First-principles data

r2SCAN predicts that an orthorhombic SrOsO₃(010) slab [Pnma, orthorhombic] (O termination above Os) has a work function of 5.03 eV.
r2SCAN gives a tetragonal ZrAu₂(101) slab [I4/mmm, tetragonal] (Au termination above Zr) a work function of 4.88 eV.
r2SCAN predicts that a tetragonal EuCu₄Al₈(101) slab [I4/mmm, tetragonal] (Al termination above Cu₂Al₂) has a work function of 4.39 eV.
r2SCAN gives an orthorhombic PuOsB₄(010) slab [Cmmm, orthorhombic] (Pu termination above 2 B) a work function of 2.83 eV.
r2SCAN predicts that a perovskite-type CeRh₃B(111) slab (half a layer of B termination above CeRh₃) has a work function of 4.13 eV.
r2SCAN gives the (111) surface of ScPd2Ga [Fm-3m] (ending in half a plane of Pd over Sc) a work function of 3.55 eV.
r2SCAN gives a cubic elemental sodium(211) slab [Im-3m, cubic] (half a layer of Na termination above Na) a work function of 2.74 eV. When Na (bcc, Im-3m) is measured, the work function is 2.75 eV.
r2SCAN gives a monoclinic palladium diphosphide(110) slab [C2/c, monoclinic] (half a layer of P termination above Pd) a work function of 4.55 eV.